Computed values

Within r²SCAN, Al₂As₃Cd₃GaSe₃ (Cm) is found to have a formation enthalpy of -0.6 eV per atom.